Simulation summary

a calculation of effective masses (r2SCAN on HSE06's structure, without spin-orbit coupling) predicts that GaPO4 (gallium phosphate) (I-4) has a smallest principal effective mass of holes of 10.99 m_0, an effective hole mass m_h* along the direction of largest mass of 22.11 m_0, a vertical energy spacing from the valence band edge to the next band below of 0.33 eV, a smallest splitting between the lowest and next conduction bands near the conduction band minimum of 3.79 eV and a minimum VB1–VB2 splitting over states near the VBM of 0.00 eV.

a calculation of effective masses (r2SCAN on HSE06's structure, without spin-orbit coupling) gives Rb2Pb2O3 (R-3m) a smallest principal effective mass of holes of 0.35 m_0, an effective hole mass m_h* along the direction of largest mass of 0.48 m_0, a vertical energy spacing from the valence band edge to the next band below of 1.30 eV, a smallest splitting between the lowest and next conduction bands near the conduction band minimum of 0.00 eV and a minimum VB1–VB2 splitting over states near the VBM of 1.21 eV.

In experiments on ZnSiP2 (I-42d), the hole mass is 0.4 m_e. a calculation of effective masses (r2SCAN on HSE06+D3's structure, without spin-orbit coupling) gives chalcopyrite zinc silicon phosphide a smallest principal effective mass of holes of 0.41 m_0, an effective hole mass m_h* along the direction of largest mass of 0.48 m_0, a vertical energy spacing from the valence band edge to the next band below of 0.15 eV, a smallest splitting between the lowest and next conduction bands near the conduction band minimum of 0.64 eV, a minimum VB1–VB2 splitting over states near the VBM of 0.07 eV and a larger of mean m_e* and mean m_h* at the r²SCAN level of 0.46 m_0.

a calculation of effective masses (r2SCAN on HSE06's structure, without spin-orbit coupling) gives gamma-triphosphorus pentanitride (Imm2) a smallest principal effective mass of holes of 0.43 m_0, an effective hole mass m_h* along the direction of largest mass of 3.98 m_0, a vertical energy spacing from the valence band edge to the next band below of 1.87 eV, a smallest splitting between the lowest and next conduction bands near the conduction band minimum of 1.00 eV and a minimum VB1–VB2 splitting over states near the VBM of 1.55 eV.

a calculation of effective masses (r2SCAN on HSE06's structure, without spin-orbit coupling) gives PbGeTeO6 (P312) a smallest principal effective mass of holes of 0.45 m_0, an effective hole mass m_h* along the direction of largest mass of 0.97 m_0, a vertical energy spacing from the valence band edge to the next band below of 1.42 eV, a smallest splitting between the lowest and next conduction bands near the conduction band minimum of 2.54 eV and a minimum VB1–VB2 splitting over states near the VBM of 1.27 eV.

a calculation of effective masses (r2SCAN on HSE06's structure, without spin-orbit coupling) gives LiHfON (Pmmn) a smallest principal effective mass of holes of 0.17 m_0, an effective hole mass m_h* along the direction of largest mass of 4.07 m_0, a vertical energy spacing from the valence band edge to the next band below of 0.28 eV, a smallest splitting between the lowest and next conduction bands near the conduction band minimum of 1.09 eV, a minimum VB1–VB2 splitting over states near the VBM of 0.22 eV and an energy separation between the CBM and the opposite-spin conduction band edge of 0.00 eV.

a calculation of effective masses (r2SCAN on HSE06's structure, without spin-orbit coupling) predicts that ordered Ge0.75Si0.25O2 (Cmmm) has a smallest principal effective mass of holes of 1.21 m_0, an effective hole mass m_h* along the direction of largest mass of 1.93 m_0, a vertical energy spacing from the valence band edge to the next band below of 0.82 eV, a smallest splitting between the lowest and next conduction bands near the conduction band minimum of 2.93 eV and a minimum VB1–VB2 splitting over states near the VBM of 0.75 eV.

a calculation of effective masses (r2SCAN on HSE06+D3's structure, without spin-orbit coupling) predicts that CdI2-type hafnium disulfide has a smallest principal effective mass of holes of 0.27 m_0, an effective hole mass m_h* along the direction of largest mass of 2.47 m_0, a vertical energy spacing from the valence band edge to the next band below of 0.30 eV, a smallest splitting between the lowest and next conduction bands near the conduction band minimum of 2.84 eV and a minimum VB1–VB2 splitting over states near the VBM of 0.27 eV.

a calculation of effective masses (r2SCAN on HSE06's structure, without spin-orbit coupling) predicts that CuAlSi2As4 (Pc) has a smallest principal effective mass of holes of 0.53 m_0, an effective hole mass m_h* along the direction of largest mass of 1.00 m_0, a vertical energy spacing from the valence band edge to the next band below of 0.02 eV, a smallest splitting between the lowest and next conduction bands near the conduction band minimum of 0.20 eV, a minimum VB1–VB2 splitting over states near the VBM of 0.01 eV and a larger of mean m_e* and mean m_h* at the r²SCAN level of 0.68 m_0.

a calculation of effective masses (r2SCAN on HSE06's structure, without spin-orbit coupling) gives TlHS (I4/m) a smallest principal effective mass of holes of 0.29 m_0, an effective hole mass m_h* along the direction of largest mass of 0.71 m_0, a vertical energy spacing from the valence band edge to the next band below of 0.64 eV, a smallest splitting between the lowest and next conduction bands near the conduction band minimum of 0.00 eV and a minimum VB1–VB2 splitting over states near the VBM of 0.57 eV.

a calculation of effective masses (r2SCAN on HSE06's structure, without spin-orbit coupling) gives AlSbO4 (aluminum antimonate) (Pnc2) a smallest principal effective mass of holes of 1.51 m_0, an effective hole mass m_h* along the direction of largest mass of 7.37 m_0, a vertical energy spacing from the valence band edge to the next band below of 0.39 eV, a smallest splitting between the lowest and next conduction bands near the conduction band minimum of 3.23 eV and a minimum VB1–VB2 splitting over states near the VBM of 0.10 eV.

a calculation of effective masses (r2SCAN on HSE06's structure, without spin-orbit coupling) predicts that TlAlO2 (I-42d) has a smallest principal effective mass of holes of 1.30 m_0, an effective hole mass m_h* along the direction of largest mass of 8.15 m_0, a vertical energy spacing from the valence band edge to the next band below of 0.50 eV, a smallest splitting between the lowest and next conduction bands near the conduction band minimum of 1.09 eV and a minimum VB1–VB2 splitting over states near the VBM of 0.33 eV.

a calculation of effective masses (r2SCAN on HSE06's structure, without spin-orbit coupling) gives Li4MgP2 (R3m) a smallest principal effective mass of holes of 0.52 m_0, an effective hole mass m_h* along the direction of largest mass of 1.84 m_0, a vertical energy spacing from the valence band edge to the next band below of 0.00 eV, a smallest splitting between the lowest and next conduction bands near the conduction band minimum of 1.71 eV and a minimum VB1–VB2 splitting over states near the VBM of 0.00 eV.

a calculation of effective masses (r2SCAN on HSE06's structure, without spin-orbit coupling) gives PbZn(BO3)2 (R-3) a smallest principal effective mass of holes of 1.34 m_0, an effective hole mass m_h* along the direction of largest mass of 2.85 m_0, a vertical energy spacing from the valence band edge to the next band below of 0.66 eV, a minimum same-k energy spacing from the lowest conduction band to the next near the conduction band minimum in r²SCAN of 4.71 eV and a minimum VB1–VB2 splitting over states near the VBM of 0.36 eV.

a calculation of effective masses (r2SCAN on HSE06+D3's structure, without spin-orbit coupling) predicts that WMo2Te6 (R3m) has a smallest principal effective mass of holes of 1.44 m_0, a vertical energy spacing from the valence band edge to the next band below of 0.21 eV, a smallest splitting between the lowest and next conduction bands near the conduction band minimum of 0.28 eV and a minimum VB1–VB2 splitting over states near the VBM of 0.09 eV.

a calculation of effective masses (r2SCAN on HSE06+D3's structure, without spin-orbit coupling) gives α-cadmium indium selenide a smallest principal effective mass of holes of 0.84 m_0, an effective hole mass m_h* along the direction of largest mass of 1.20 m_0, a vertical energy spacing from the valence band edge to the next band below of 0.34 eV, a smallest splitting between the lowest and next conduction bands near the conduction band minimum of 1.26 eV and a minimum VB1–VB2 splitting over states near the VBM of 0.00 eV.

a calculation of effective masses (r2SCAN on HSE06's structure, without spin-orbit coupling) predicts that Li8GeO6 (Cm) has a smallest principal effective mass of holes of 3.68 m_0, an effective hole mass m_h* along the direction of largest mass of 11.94 m_0, a vertical energy spacing from the valence band edge to the next band below of 0.15 eV, a smallest splitting between the lowest and next conduction bands near the conduction band minimum of 2.96 eV and a minimum VB1–VB2 splitting over states near the VBM of 0.00 eV.

a calculation of effective masses (r2SCAN on HSE06's structure, without spin-orbit coupling) gives Y2TeO6 (P321) a smallest principal effective mass of holes of 6.10 m_0, an effective hole mass m_h* along the direction of largest mass of 8.35 m_0, a vertical energy spacing from the valence band edge to the next band below of 0.17 eV, a smallest splitting between the lowest and next conduction bands near the conduction band minimum of 0.17 eV, a minimum VB1–VB2 splitting over states near the VBM of 0.02 eV and an energy separation between the CBM and the opposite-spin conduction band edge of 0.00 eV.

a calculation of effective masses (r2SCAN on HSE06's structure, without spin-orbit coupling) predicts that ZnGeAsP (Pmc2_1) has a smallest principal effective mass of holes of 0.16 m_0, an effective hole mass m_h* along the direction of largest mass of 0.96 m_0, a vertical energy spacing from the valence band edge to the next band below of 0.22 eV, a smallest splitting between the lowest and next conduction bands near the conduction band minimum of 0.06 eV, a minimum VB1–VB2 splitting over states near the VBM of 0.15 eV and a larger of mean m_e* and mean m_h* at the r²SCAN level of 0.35 m_0.

a calculation of effective masses (r2SCAN on HSE06's structure, without spin-orbit coupling) predicts that SrCaSn2O6 (R3) has a smallest principal effective mass of holes of 3.28 m_0, an effective hole mass m_h* along the direction of largest mass of 5.87 m_0, a vertical energy spacing from the valence band edge to the next band below of 0.22 eV, a smallest splitting between the lowest and next conduction bands near the conduction band minimum of 3.39 eV and a minimum VB1–VB2 splitting over states near the VBM of 0.02 eV.

a calculation of effective masses (r2SCAN on HSE06+D3's structure, without spin-orbit coupling) predicts that ThGeTe4 (Cmc2_1) has a smallest principal effective mass of holes of 1.04 m_0, an effective hole mass m_h* along the direction of largest mass of 1.31 m_0, a vertical energy spacing from the valence band edge to the next band below of 0.25 eV, a smallest splitting between the lowest and next conduction bands near the conduction band minimum of 0.00 eV and a minimum VB1–VB2 splitting over states near the VBM of 0.17 eV.

r2SCAN+D4 gives alpha-zirconium nitride iodide (Pmmn) a smallest principal effective mass of holes of 0.19 m_0, an effective hole mass m_h* along the direction of largest mass of 1.75 m_0, a vertical energy spacing from the valence band edge to the next band below of 0.22 eV and a hole effective mass averaged in the layer plane of 0.35 m_0.

a calculation of effective masses (r2SCAN on HSE06's structure, without spin-orbit coupling) predicts that β-magnesium arsenide has a smallest principal effective mass of holes of 0.13 m_0, an effective hole mass m_h* along the direction of largest mass of 1.35 m_0, a vertical energy spacing from the valence band edge to the next band below of 0.54 eV, a smallest splitting between the lowest and next conduction bands near the conduction band minimum of 0.57 eV, a minimum VB1–VB2 splitting over states near the VBM of 0.45 eV and a larger of mean m_e* and mean m_h* at the r²SCAN level of 0.32 m_0.

a calculation of effective masses (r2SCAN on HSE06+D3's structure, without spin-orbit coupling) predicts that MoTeSe (Pnnm) has a smallest principal effective mass of holes of 0.97 m_0, an effective hole mass m_h* along the direction of largest mass of 2.10 m_0, a vertical energy spacing from the valence band edge to the next band below of 0.33 eV, a smallest splitting between the lowest and next conduction bands near the conduction band minimum of 0.37 eV and a minimum VB1–VB2 splitting over states near the VBM of 0.04 eV.

a calculation of effective masses (r2SCAN on HSE06's structure, without spin-orbit coupling) gives Ba2HgMoO6 (Fm-3m) a smallest principal effective mass of holes of 0.65 m_0, an effective hole mass m_h* along the direction of largest mass of 0.65 m_0, a vertical energy spacing from the valence band edge to the next band below of 0.00 eV, a smallest splitting between the lowest and next conduction bands near the conduction band minimum of 0.11 eV and a minimum VB1–VB2 splitting over states near the VBM of 0.00 eV.

a calculation of effective masses (r2SCAN on HSE06+D3's structure, without spin-orbit coupling) predicts that Y2Br2Cl (C2/m) has a smallest principal effective mass of holes of 2.99 m_0, an effective hole mass m_h* along the direction of largest mass of 37.65 m_0, a vertical energy spacing from the valence band edge to the next band below of 0.43 eV, a smallest splitting between the lowest and next conduction bands near the conduction band minimum of 0.05 eV and a minimum VB1–VB2 splitting over states near the VBM of 0.18 eV.

a calculation of effective masses (r2SCAN on HSE06's structure, without spin-orbit coupling) predicts that Li3BiZn2O6 (C2/m) has a smallest principal effective mass of holes of 2.29 m_0, an effective hole mass m_h* along the direction of largest mass of 4.87 m_0, a vertical energy spacing from the valence band edge to the next band below of 0.24 eV, a smallest splitting between the lowest and next conduction bands near the conduction band minimum of 3.90 eV and a minimum VB1–VB2 splitting over states near the VBM of 0.00 eV.

a calculation of effective masses (r2SCAN on HSE06's structure, without spin-orbit coupling) predicts that SrZnSn2O6 (P-31m) has a smallest principal effective mass of holes of 4.11 m_0, an effective hole mass m_h* along the direction of largest mass of 11.23 m_0, a vertical energy spacing from the valence band edge to the next band below of 0.00 eV, a smallest splitting between the lowest and next conduction bands near the conduction band minimum of 3.68 eV and a minimum VB1–VB2 splitting over states near the VBM of 0.00 eV.

a calculation of effective masses (r2SCAN on HSE06+D3's structure, without spin-orbit coupling) gives InGaS3 (Cmc21) a smallest principal effective mass of holes of 0.52 m_0, an effective hole mass m_h* along the direction of largest mass of 2.53 m_0, a vertical energy spacing from the valence band edge to the next band below of 0.57 eV, a smallest splitting between the lowest and next conduction bands near the conduction band minimum of 0.39 eV, a minimum VB1–VB2 splitting over states near the VBM of 0.00 eV and an energy separation between the CBM and the opposite-spin conduction band edge of 0.00 eV.

a calculation of effective masses (r2SCAN on HSE06's structure, without spin-orbit coupling) predicts that BeGeN2 (P-4m2) has a smallest principal effective mass of holes of 0.74 m_0, an effective hole mass m_h* along the direction of largest mass of 0.94 m_0, a vertical energy spacing from the valence band edge to the next band below of 0.13 eV, a smallest splitting between the lowest and next conduction bands near the conduction band minimum of 0.21 eV and a minimum VB1–VB2 splitting over states near the VBM of 0.07 eV.

a calculation of effective masses (r2SCAN on HSE06's structure, without spin-orbit coupling) predicts that Ba2TeO5 (P4/mmm) has a smallest principal effective mass of holes of 1.74 m_0, an effective hole mass m_h* along the direction of largest mass of 25.89 m_0, a vertical energy spacing from the valence band edge to the next band below of 0.35 eV, a minimum same-k energy spacing from the lowest conduction band to the next near the conduction band minimum in r²SCAN of 1.82 eV and a minimum VB1–VB2 splitting over states near the VBM of 0.29 eV.

a calculation of effective masses (r2SCAN on HSE06's structure, without spin-orbit coupling) predicts that ordered Mg0.75Cd0.25O (Cmmm) has a smallest principal effective mass of holes of 0.53 m_0, a vertical energy spacing from the valence band edge to the next band below of 1.34 eV, a smallest splitting between the lowest and next conduction bands near the conduction band minimum of 3.79 eV and a minimum VB1–VB2 splitting over states near the VBM of 0.08 eV.